With r2SCAN+rVV10, we obtain for C5H6O4Zn (P2/c) an elastic stiffness C44 of 4.7 GPa, an elastic stiffness C55 of 14.6 GPa, an elastic stiffness C66 of 9.6 GPa, an elastic stiffness C15 of 11.5 GPa, an elastic stiffness C25 of 6.3 GPa and an elastic stiffness C35 of 6.0 GPa. With r2SCAN+rVV10, we obtain for K4La3PuS8 (R-3m) an effective mass of electrons of 11.00 mₑ. Calculations on ScTiCu4ZnGa (P4/mmm) with r²SCAN yield a real part of the dielectric constant at a wavelength of 633 nm of -0.54 and an imaginary relative permittivity (2nk) at 633 nm of 12. With r²SCAN, we obtain for Cr3Mn (P4/mmm) a Fermi-level density of states of 0.47 per eV per atom. Calculations on C10H8O6Zn (C2/c) with r2SCAN+rVV10 yield a n(O 2p) per atom summed over filled states of 4.6 and a VBM-referenced center of mass of the occupied O 2p partial DOS of -4.10 eV. Calculations on Ag8TeBr6 (R-3) with r2SCAN+rVV10 yield an average volume per atom of 24.5 Å^3/atom. With r2SCAN+rVV10, we obtain for CaIn2Sb2 (R-3m) a ⟨V_Bader⟩(Ca) of 15.5 Å³, a ⟨V_Bader⟩(In) of 28.9 Å³ and a ⟨V_Bader⟩(Sb) of 42.8 Å³. Calculations on scheelite-type LiScF4 with r²SCAN yield a conduction-band effective mass along c of 32 mₑ.